With r²SCAN, we obtain for tetragonal GeMg4O5 (I4/mmm) (at 20 GPa) a reflectance at 589 nm of 13.20 %, a refractive index at 193 nm of 1.913 and an extinction coefficient at 193 nm of 0.243.